Simulation summary

a-HfOF₂, reaction Hf* + F* + Zn(C2H5)2(g) → Hf(C2H5)* + ZnF(C2H5)(g) at a top Hf atom (originally bonded to 6 F), 1.39 nm² slab cell; HSE06-D3(BJ)//r2SCAN+rVV10 (remark: not checked against measurements; a state may be metastable; one site of one small amorphous model); reaction energy of the ligand's uptake 1.05 eV
fivefold-coordinated site on GaF₃(01-12), reaction GaH* + F* + SiH4(g) → GaH2* + SiH3F(g) at a top Ga atom (originally bonded to 5 F), 2.01 nm² slab cell; rev-vdW-DF2//r2SCAN+rVV10 (remark: not checked against measurements; a state may be metastable); reaction energy of the ligand's uptake 0.09 eV
β-ZrF₄(100) with one additional formula unit of ZrF₄, reaction ZrBr3* + F* + HBr(g) → ZrBr4* + HF(g) at the added Zr atom (originally bonded to 6 F), 1.54 nm² slab cell; r2SCAN+rVV10 (remark: not checked against measurements; a state may be metastable); reaction energy of the ligand's uptake 0.54 eV
fluorinated α-Al₂O₃(0001) with 10.2 F/nm², reaction Al* + F* + CH3COOH(g) → Al(CH3COO)* + HF(g) at a top Al atom (originally bonded to 3 F and 3 O), with surface reconstruction, 1.37 nm² surface cell; RPBE//r2SCAN+rVV10 (remark: not checked against measurements; the surface has many rebuilt forms, and lower ones may exist); reaction energy of the ligand's uptake -0.87 eV
LaCl3(10-10), reaction La* + en(g) → La(en)* (en = ethylenediamine) at a top La atom (originally bonded to 8 Cl), 1.96 nm² cell; RPBE//r2SCAN+rVV10 (remark: not checked against measurements); reaction energy of the ligand's uptake -0.95 eV
GaN(0001), with three Cl for every four top Ga atoms, reaction Ga* + Cl* + Hacnac(g) → Ga(acnac)* + HCl(g) (acnac = 4-iminopent-2-en-2-olate) at a top Ga atom (originally bonded to 3 N and 2 Cl), 1.05 nm² cell; HSE06-D3(BJ)//r2SCAN+rVV10 (remark: not checked against measurements; the polar slab has an unscreened field); reaction energy of the ligand's uptake -0.10 eV
fluorinated monoclinic HfO₂(-111) surface at a F coverage of 18.3 nm⁻², reaction Hf* + F* + H(Me2amd)(g) → Hf(Me2amd)* + HF(g) (Me2amd = N,N'-dimethylacetamidinate) at a top Hf atom (originally bonded to 6 F; already out on the surface, 6.3 Å from its lattice site), with surface reconstruction, 1.31 nm² surface cell; HSE06-D3(BJ)//r2SCAN+rVV10 (remark: not checked against measurements; the surface has many rebuilt forms, and lower ones may exist; the surface is metastable, as it has a lower form); reaction energy of the ligand's uptake -0.14 eV
β-ZrF₄(100) with one additional formula unit of ZrF₄, reaction Zr* + F* + H2(g) → ZrH* + HF(g) at the added Zr atom (originally bonded to 6 F), 1.54 nm² slab cell; RPBE//r2SCAN+rVV10 (remark: not checked against measurements); reaction energy of the ligand's uptake 1.90 eV
a-SiO₂ with 1.4 free OH/nm², reaction Si(tfac)3* + Htfac(g) → Si(tfac)4* + H* (on O) (tfac = trifluoroacetylacetonate) at a top Si atom (originally bonded to 4 O), 1.45 nm² slab cell; RPBE//r2SCAN+rVV10 (remark: not checked against measurements; a state may be metastable; another Si also takes a fifth neighbour, which the equation doesn't show; crowded by its periodic images; one patch of a glass that a learned potential made; the site is in a strained three-membered ring; the surface is metastable, as it has a lower form); reaction energy of the ligand's uptake 0.06 eV
YF3(010) with one added YF3 unit, reaction YCl2* + F* + SiCl4(g) → YCl3* + SiFCl3(g) at the added Y atom (originally bonded to 6 F), 1.66 nm² cell; rev-vdW-DF2//r2SCAN+rVV10 (remark: not checked against measurements; a state may be metastable); reaction energy of the ligand's uptake -0.18 eV
(110) surface of NiF₂, reaction Ni* + F* + HNMe2(g) → Ni(NMe2)* + HF(g) at a top Ni atom (originally bonded to 5 F), 1.20 nm² slab cell; r2SCAN+rVV10 (remark: not checked against measurements); reaction energy of the ligand's uptake 1.30 eV
α-AlF₃, (11-20) surface, reaction Al* + F* + HI(g) → AlI* + HF(g) at a top Al atom (originally bonded to 5 F), 1.39 nm² slab cell; HSE06-D3(BJ)//r2SCAN+rVV10 (remark: not checked against measurements); reaction energy of the ligand's uptake 0.18 eV